Computed values

With DD-PBE0 on HSE06 geometries, we obtain for W on Hf's site next to a vacancy of O in monoclinic HfO2 in P21/c (charge +2, spin 1, on the O site with 3 Hf at a mean 2.08 Å, about C1 symmetry, nucleus: Hf with 7 O at 2.04 to 2.23 Å, 3.37 Å from the atom with the most spin) a net spin on the atom (in its Voronoi cell) of 0.008 electrons. Calculations on Al on La's site next to a vacancy of O in hexagonal La2O3 in P-3m1 (charge -2, spin 1, on the O site with 4 La at a mean 2.39 Å, about C1 symmetry, nucleus: La with 7 O at 2.31 to 2.75 Å, 8.73 Å from the atom with the most spin) with DFT-HSE06 (remark: the ground state is unsure; probably depends on the cell's size) yield a net spin on the atom (in its Voronoi cell) of 0.007 electrons, a net d spin on the atom (in its PAW sphere) of 0.004 electrons and a net f spin on the atom (in its PAW sphere) of 0.002 electrons. With DFT-HSE06, we obtain for the complex formed by a substitutional As dopant and a substitutional S dopant in Si (charge 0, spin 1/2, about Cs symmetry, nucleus: Si with 4 Si at 2.36 to 2.37 Å, 5.87 Å from the atom with the most spin, mean of 2 alike) (remark: the cell is far too small for this state) a net spin on the atom (in its Voronoi cell) of 0.010 electrons, a net s spin on the atom (in its PAW sphere) of 0.002 electrons and a net p spin on the atom (in its PAW sphere) of 0.001 electrons. With DFT-HSE06, we obtain for the complex formed by Ag incorporated on the Zn sublattice and H in an interstitial position in ZnO (zinc oxide) (charge +1, spin 1/2, about Cs symmetry, nucleus: Ag with 3 O at 2.02 to 2.17 Å and 1 H at 2.05 Å, part of the defect and with the most spin) (remark: sensitive to the k-mesh) a net spin on the atom (in its Voronoi cell) of 0.393 electrons, a net s spin on the atom (in its PAW sphere) of 0.003 electrons, a net p spin on the atom (in its PAW sphere) of 0.003 electrons and a net d spin on the atom (in its PAW sphere) of 0.365 electrons. Calculations on a substitutional Li dopant in cubic diamond (C) (charge -2, spin 1/2, about C3v symmetry, nucleus: C with 3 C at 1.49 Å and 1 Li at 1.86 Å, with the most spin) with r2SCAN on HSE06 geometries yield a net spin on the atom (in its Voronoi cell) of 0.432 electrons. With r2SCAN on HSE06 geometries, we obtain for Si on Ga's site next to Te on P's site in zinc-blende GaP in F-43m (charge +1, spin 1/2, about C3v symmetry, nucleus: P with 4 Ga at 2.36 to 2.37 Å, 5.88 Å from the atom with the most spin, mean of 6 alike) (remark: this charge is never the stable one) a net spin on the atom (in its Voronoi cell) of 0.005 electrons. Calculations on a vacancy of O next to a vacancy of O in ZrSiO4 in I41/amd (charge +1, spin 1/2, about C2v symmetry, nucleus: Zr with 6 O at 2.11 to 2.23 Å, 2.95 Å from the atom with the most spin) with PBEsol on HSE06 geometries yield a net spin on the atom (in its Voronoi cell) of 0.162 electrons. Calculations on the complex formed by Ga incorporated on the Si sublattice and Mg incorporated on the Si sublattice in 4H-SiC (4H polytype, charge -1, spin 1, on the hexagonal site of Si and the quasi-cubic site of Si, about C1 symmetry, nucleus: C with 3 Si at 1.85 to 1.87 Å and 1 Mg at 2.16 Å, 3.53 Å from the atom with the most spin) with r2SCAN on HSE06 geometries (remark: the ground state is unsure) yield a net spin on the atom (in its Voronoi cell) of 0.468 electrons.